First-principles data

Formula  System  Method  Remark  Transition level above valence band of Si0.5Ge0.5 (+1/0) [eV]
regular Si-Si bond with added 2 H near the interface of SiO2 on relaxed Si0.5Ge0.5(001)  at a depth of 0.7 Å in the Si0.5Ge0.5 from interface 2  TASK  one site in one model; one charge is only metastable; the same calculation in HSE06 missed its lab check  -3.14